With r2SCAN+rVV10, we obtain for a t-Hf0.5Zr0.5O2 (001) slab in vacuum (P42/nmc, 6 cation layers) (3.6 x 3.6 x 5.2 Å reference cell for hkl, interleaved Hf and Zr planes, top and bottom surfaces each with 4 H2O adsorbed per 26 Å² cell) (remark: not checked against measurements; it may have no barrier to the lower form; only metastable) a longitudinal surface stress along the 5.06 Å edge of the surface cell (negative if compressive) of -0.98 N/m, a surface stress component perpendicular to the 5.06 Å axis (positive in tension) of -1.07 N/m and an unsigned shear surface stress along the cell's 5.06 Å side of 1.38 N/m.